Computed values

At the HSE06-D3(BJ)//r2SCAN+rVV10 level, the etch step H2O2(g) → H2O (near the surface, with no covalent bond to it) + O (on its neighbour Si and the site's own Si), with the surface's Si-Si (the named bond) parted (the first reaction of H2O2 near the Si-Si back bond of (*Si)2Si(OH)2; once the site has reacted with 1 H2O) on Si(100)-(2×1), with one H on each dimer atom (1.18 nm² cell) (remark: not checked against measurements) shows a binding energy of the reactant on the surface before reaction (negative if bound) of -0.56 eV and an E(product) − E(separated reactants) of -5.62 eV.

At the PBE0-D3(BJ) level, gaseous ScCl2(NH2) shows an electric dipole moment of 2.72 D, an E_HOMO of -8.08 eV, a theoretical E_LUMO − E_HOMO of 5.68 eV, a zero-point vibrational correction of 70.8 kJ mol⁻¹, a standard entropy S° at 298 K of 342 J/(mol K) and a harmonic frequency of the strongest IR band of 505 1/cm.

According to r2SCAN, interstitially incorporated K in amorphous TiSi₂O₆ (charge state +1, averaged over the lowest-energy site in each cell) (remark: a learned potential made the glass) has a q_Bader(K) of 0.92 e and a M_tot of 0 μ_B.

According to PBEsol ΔSCF on r2SCAN+rVV10 geometries, an N atom (in C2H7GaN; bonded to 2 H and Ga; accepting 2 H bonds from N, donating an H bond to N) of the adsorbed product of the step N-GaEt2* + NH3 → N-GaEt(NH2)* + C2H6 (earlier: GaEt3 binds at N-H and loses Et as C2H6) on (0001) face of beta-Si₃N₄ bearing 6.0 NH₂ and 6.0 NH species per square nanometre (at a coverage of 0.67/nm²) (remark: not checked against measurements; the product may have lower forms) has a ΔEB(N 1s) relative to N bound to 3 H in NH₃(g) of -4.21 eV.

At the r2SCAN with semicore states level, an O atom (bonded to 2 In and 2 Zn at 1.88 to 2.39 Å) in amorphous indium gallium zinc oxide with an atomic ratio of In:Ga:Zn = 2:1:3 (quenched structure 1, no defects) (remark: such values missed their lab check; a learned potential made the glass) shows a ¹⁷O quadrupole coupling constant (C_Q) of 3.44 MHz.

According to RPBE//rev-vdW-DF2, the reaction Rh(cyclo[CCH2CH2CHCHCH2CH2CH])* → Rh* + cyclo[CCH2CH2CHCHCH2CH2CH]* on Rh(211) (remark: DFT didn't follow the whole path; the saddle is mainly another motion than the bond's breaking) has an activation barrier relative to the adsorbed reactant of 1.93 eV.

At the transition-state theory on r2SCAN-D4//PBE0-D3(BJ) level, the gas-phase reaction GaCl2(NHMe) → GaHCl2 + HN=CH2 (remark: not checked against measurements) shows a log10 of the high-pressure-limit unimolecular rate constant k∞ in s⁻¹ at 200 °C of -6.4, a log10 of the high-pressure-limit unimolecular rate constant k∞ in s⁻¹ at 300 °C of -3.0 and a log10 of the high-pressure-limit unimolecular rate constant k∞ in s⁻¹ at 400 °C of -0.6.

According to HSE06, a substitutional chlorine impurity (Cl_O) in amorphous InGaZnO₄ (parent site O, CN = 4: Zn (1.91 Å), In (2.16, 2.16, 2.29 Å)) (remark: a learned potential made the glass; not checked against measurements; one site in one model) has a transition level ε(1+/1-) measured down from the CBM of -0.88 eV.

At the HSE06-D3(BJ)//r2SCAN+rVV10 level, the reaction SiH3CH3(g) → SiH2CH3* + H* (dissociative adsorption) at the two atoms of one dimer (bare Ge and bare Ge) on clean Ge(001)-2×1 (2.56 nm² cell) (remark: not checked against measurements) shows a pre-reaction adsorption energy, negative when bound of -0.64 eV and an energy of the product relative to the separated reactants of -1.69 eV.

According to rev-vdW-DF2, Mo–NO bond cleavage in adsorbed Mo(NO), giving Mo* + NO*, on Mo(110) has a dTS(Mo-O), breaking bond of 2.43 angstrom, a ν_imag of the transition state (magnitude, slab frozen) of 54 1/cm, a net QTAIM charge on the adsorbate in the transition state of -1.13 e and a ZPE correction to the forward barrier of -0.02 eV.

At the ωB97M(2)//PBE0-D3(BJ) level, the gas-phase reaction SeMe(OMe) → SeMe + OMe (remark: not checked against measurements) shows a bond dissociation energy at 298 K (as an enthalpy) of 226.5 kJ mol⁻¹.

According to CCSD(T)//PBE0-D3(BJ), the gas-phase reaction GaBr3 + H2S → GaBr2(SH) + HBr (remark: not checked against measurements; the saddle lies below the separated products; the barrier from the reactants' complex may be much higher) has a ΔH‡ (298 K), one step, relative to separated reactants of 26.0 kJ mol⁻¹.

According to r2SCAN on r2SCAN+rVV10 geometries, a surface W atom (bonded to H and 10 W, and to C of the adsorbate; level with the adsorbate-free surface's top heavy atom; one of 2 alike) beside reacted SiMe2(NMe2)2 (split into C5H15N2Si (on W) and CH3 (on W)) on adsorbate-free W (110) facet (at a coverage of 0.88/nm²) (remark: other products may be lower) has a ground-state Bader charge of W of 0.12 e and a Bader charge on W in the core-hole state, including the charge of the hole of -0.46 e.

According to DD-r2SCAN, the point defect Coᵢ in wurtzite zinc(II) oxide (lowest-energy structure on the migration pathway) (remark: a rival form or path lies close; not checked against measurements) has a defect relaxation volume in charge state +2 at EF = E_VBM of 12.5 Å^3 and a charge-state +2 relaxation volume, Fermi level pinned to the conduction band edge of 17.5 Å^3.

At the HSE06-D3//r2SCAN+rVV10 level, GeF4 adsorbed on α-cristobalite SiO2(101) with 4.9 single silanols per nm² (coverage 0.61 per nm², intact) (remark: the same calculation in r2SCAN+rVV10 missed its lab check; at best metastable, as a reacted form is lower in r2SCAN+rVV10) shows a binding energy to the surface (negative if bound) of -0.55 eV.

At the r2SCAN molecular dynamics level, a recoiling C atom in SiC [F-43m] (bonded to 4 Si, 184-atom cell at 0 K, kicked about 3° off [-1-1-1], 3° from pointing at a bonded neighbour, on a line that passes 0.1 Å from the Si atom 1.9 Å ahead, one trajectory after a recoil of 46.9 eV) shows a number of carbon vacancies remaining of 0.00, a number of silicon vacancies remaining of 1, a number of surviving interstitials, off-site atoms and antisites of 1, a like-atom replacement count of 0.00 and a final distance of the primary recoil atom from its original lattice site of 0.1 angstrom.